Simulation summary

CsNiIrBr₆ (P312, no. 149)
functional: r2SCAN+U+rVV10
electron mass (in the ab plane): 30 m_e
electron mass (along c): 12 m_e

TlHCl2 (I4/mcm)
functional: r2SCAN+rVV10
electron mass (in the ab plane): 0.50 m_e
electron mass (along c): 0.25 m_e

Ba₂MnPaS₅ (Cmc2₁, no. 36)
functional: r2SCAN+rVV10
electron mass (along c): 0.54 m_e
electron mass (along a): 0.68 m_e
electron mass (along b): 1.4 m_e

NaPuWO₄(SO₄) (I4̄, no. 82)
functional: DFT-r2SCAN
electron mass (in the ab plane): 6.1 m_e
electron mass (along c): 7.7 m_e